Calculated properties

- K6IrF12 [R-3, #148]: DFT-r2SCAN saturation magnetic polarisation J_s 0.088 T, spin polarization at the Fermi level -100 %
- MnP2O7 [P63/m, #176]: r²SCAN+U saturation magnetic polarisation J_s 0.29 T
- BaZnAl [P-6m2, #187]: DFT-r2SCAN saturation magnetic polarisation J_s 0.022 T, spin polarization at the Fermi level -38 %
- CrMn3 [P-4m2, #115]: DFT-r2SCAN saturation magnetic polarisation J_s 0.74 T, spin polarization at the Fermi level -12 %
- Na3Cr3NbS8 [R-3m, #166]: DFT-r2SCAN saturation magnetic polarisation J_s 0.33 T, spin polarization at the Fermi level -100 %
- Tl2Mn2VTe6 [C2/m]: r²SCAN+rVV10 saturation magnetic polarisation J_s 0.33 T, spin polarization at the Fermi level 82 %
- Mg2HfFe9 [R-3m, #166]: DFT-r2SCAN saturation magnetic polarisation J_s 1.48 T, spin polarization at the Fermi level -48 %
- LiTlUBr6 [P-31c]: r²SCAN+U saturation magnetic polarisation J_s 0.072 T
- GdAl3C3 [P63/mmc, #194]: DFT-r2SCAN saturation magnetic polarisation J_s 0.92 T, spin polarization at the Fermi level 100 %
- LiPuO3 [Pnma, #62]: DFT-r2SCAN saturation magnetic polarisation J_s 0.56 T
- Ta2NiZn3 [P63/mmc, #194]: DFT-r2SCAN saturation magnetic polarisation J_s 0.18 T, spin polarization at the Fermi level -25 %
- Ni2FeAl [I4/mmm]: DFT-r2SCAN saturation magnetic polarisation J_s 1.00 T, spin polarization at the Fermi level -68 %